At the G0W0@ωB97X-D3(BJ)//ωB97X-D3(BJ) level, gaseous Ru(EtCp)Me(CO) (name: carbonyl(ethylcyclopentadienyl)(methyl)ruthenium) (remark: not checked against measurements) shows a binding energy of occupied level 13 (counted from the highest, with levels of like energy grouped) of 14.9 eV, a binding energy of occupied level 14 (counted from the highest, with levels of like energy grouped) of 15.0 eV, a binding energy of occupied level 15 (counted from the highest, with levels of like energy grouped) of 15.5 eV, a binding energy of occupied level 16 (counted from the highest, with levels of like energy grouped) of 17.1 eV, a binding energy of occupied level 17 (counted from the highest, with levels of like energy grouped) of 18.1 eV and a binding energy of occupied level 18 (counted from the highest, with levels of like energy grouped) of 18.4 eV. At the rev-vdW-DF2//r2SCAN+rVV10 level, the reaction 1/2 N2(g) → N(surface) on N adsorbed on clean Al(100), coverage 12.6 nm⁻² (A = 1.27 nm² per surface cell) (remark: r2SCAN+rVV10 missed its lab check; a rebuilt layer, which a real surface needn't reach) shows a mean reaction energy (from zero up to this coverage) of -2.19 eV and a mean reaction energy (from 9.4 per nm² up to this coverage) of -2.72 eV.